O at the fcc Cu Σ13(431)[-111] STGB, areal solute density 1.02 atoms/nm² / RPBE (remark: the same calculation in r2SCAN missed its lab check) / E_seg at the most stable site (reference: most stable site in bulk Cu, negative = bound): -1.05 eV